rhombohedral Sr<sub>4</sub>As<sub>2</sub>BrI [R-3m] was studied in PBEsol, where its single-crystal elastic constant C13 equals 18.37 GPa, its single-crystal elastic constant C33 equals 42.04 GPa, its single-crystal elastic constant C44 equals 18.31 GPa, its polycrystalline Poisson's ratio ν (Hill average) equals 0.245, its v<sub>L</sub> (polycrystal) equals 3.511 km s⁻¹ and its polycrystalline transverse sound velocity equals 2.040 km s⁻¹.
hexagonal CsZnSb [P-6m2] was studied in HSE06, where its single-crystal elastic constant C13 equals 6.11 GPa, its single-crystal elastic constant C33 equals 37.75 GPa, its single-crystal elastic constant C44 equals 10.45 GPa, its polycrystalline Poisson's ratio ν (Hill average) equals 0.224, its v<sub>L</sub> (polycrystal) equals 3.173 km s⁻¹ and its polycrystalline transverse sound velocity equals 1.893 km s⁻¹.